Calculated properties

compound & space group & theory & result \\
\hline
GdIrSnH2 & P63/mmc & r2SCAN & maximum zone-center phonon frequency without the nonanalytic correction 1903 cm⁻¹; lowest optic-mode frequency ω_opt,min 68 cm⁻¹; frequency of H vibrating in phase with its periodic images 1084 cm⁻¹ \\
KLi2ZrP2 & P-3m1 & r²SCAN+rVV10 & maximum zone-center phonon frequency without the nonanalytic correction 470 cm⁻¹; lowest optic-mode frequency ω_opt,min 23 cm⁻¹; frequency of K vibrating in phase with its periodic images 52 cm⁻¹ \\